r2SCAN gives WNi<sub>4</sub> (I4/m, #87) (remark: without LO-TO splitting) a highest phonon wavenumber at q = 0 (without LO–TO splitting) of 271 cm⁻¹.
r2SCAN gives BaRuIn<sub>3</sub> (Pm-3m, #221) a calculated electronic band gap of 0.00 eV.